At the MACE-MPA-0 (machine-learned potential) level, ordered Ga0.5Al0.5Sb0.75As0.25 (R3m, no. 160) (remark: without LO-TO splitting) shows a highest optical phonon frequency at Γ of 325 cm-1. According to DFT (PBEsol), ordered PbS0.5Se0.5 (R-3m, no. 166) (pressure: 1 GPa) (remark: without LO-TO splitting) has a highest optical phonon frequency at Γ of 193 cm-1. According to MACE-MPA-0 (machine-learned potential), LaYCO (R3m) (remark: without LO-TO splitting) has a highest optical phonon frequency at Γ of 462 cm-1. According to PET-MAD-S 1.6+D3(BJ) (machine-learned potential), Li2BiSbO6 (R3) (remark: without LO-TO splitting) has a highest optical phonon frequency at Γ of 736 cm-1. According to RPBE, Ag2S (Cmcm, no. 63) ((001) in-plane biaxial strain of -1.5%, no out-of-plane cell relaxation) (remark: without LO-TO splitting) has a highest optical phonon frequency at Γ of 276 cm-1. According to DFT (PBEsol), YPb2 (P6/mmm, no. 191) (remark: without LO-TO splitting) has a highest optical phonon frequency at Γ of 97 cm-1. According to PET-OMat-S (machine-learned potential), K2LiInCl6 (P4/mmm, no. 123) (remark: without LO-TO splitting) has a highest optical phonon frequency at Γ of 307 cm-1. According to DFT (PBEsol), LiCoOSe (R3m, no. 160) (pressure: 6 GPa) (remark: without LO-TO splitting) has a highest optical phonon frequency at Γ of 435 cm-1. At the DFT (PBE) level, Pb2InNbO6 (Amm2, no. 38) (remark: without LO-TO splitting) shows a highest optical phonon frequency at Γ of 724 cm-1. At the PET-OMat-S (machine-learned potential) level, Li2VSbO6 (P4/m) (remark: without LO-TO splitting) shows a highest optical phonon frequency at Γ of 882 cm-1. According to PET-OMAD-S (machine-learned potential), TlAlTe2 (I4/mcm, no. 140) (remark: without LO-TO splitting) has a highest optical phonon frequency at Γ of 327 cm-1. At the DFT (PBEsol) level, MgAlCH (P4/mmm, no. 123) (uniaxial strain ε = -0.75% along [110]) (remark: without LO-TO splitting) shows a highest optical phonon frequency at Γ of 930 cm-1. At the PET-OMat-S (machine-learned potential) level, hexagonal ReB2 (uniaxial strain ε = -2% along [1-100]) (remark: without LO-TO splitting) shows a highest optical phonon frequency at Γ of 780 cm-1. At the MACE-MPA-0 (machine-learned potential) level, RbK2Mn2F7 (I4/mmm, no. 139) ((001) in-plane biaxial strain of +1.5%, no out-of-plane cell relaxation) (remark: not the ground state; without LO-TO splitting) shows a highest optical phonon frequency at Γ of 365 cm-1. At the DFT (PBE) level, SrGaGeH (P3m1, no. 156) (with the lattice vectors of CaGaGeH) (remark: without LO-TO splitting) shows a highest optical phonon frequency at Γ of 1148 cm-1. According to DFT (PBEsol), AlH3 (R-3c, no. 167) (-2.25% biaxial strain parallel to (10-10)) (remark: without LO-TO splitting) has a highest optical phonon frequency at Γ of 1962 cm-1. At the MACE-MPA-0 (machine-learned potential) level, CoNiGeSi (Pm, no. 6) (remark: without LO-TO splitting) shows a highest optical phonon frequency at Γ of 341 cm-1. At the PBE+D3(BJ) level, ZrCl4 (P2/c, no. 13) (uniaxial strain ε = -1.5% along [010]) (remark: without LO-TO splitting) shows a highest optical phonon frequency at Γ of 396 cm-1. At the PET-OMat-S (machine-learned potential) level, Mg2PbSn2S5 (I4/mmm) (remark: without LO-TO splitting) shows a highest optical phonon frequency at Γ of 324 cm-1. According to PET-OMat-S (machine-learned potential), TiTa8AlC6 (P-6m2) (remark: without LO-TO splitting) has a highest optical phonon frequency at Γ of 688 cm-1. At the PET-OMat-S (machine-learned potential) level, TlBiW2O6 (Pmm2, no. 25) (remark: without LO-TO splitting) shows a highest optical phonon frequency at Γ of 621 cm-1. According to DFT (PBEsol), ordered TlI0.5Br0.5 (P4/mmm, no. 123) (remark: without LO-TO splitting) has a highest optical phonon frequency at Γ of 66 cm-1. According to MACE-MPA-0 (machine-learned potential), Ru5Co3Ni2 (Cmmm, no. 65) (remark: without LO-TO splitting) has a highest optical phonon frequency at Γ of 201 cm-1. At the r2SCAN+D3(BJ) level, GaBP2 (P-4m2, no. 115) (remark: without LO-TO splitting) shows a highest optical phonon frequency at Γ of 687 cm-1.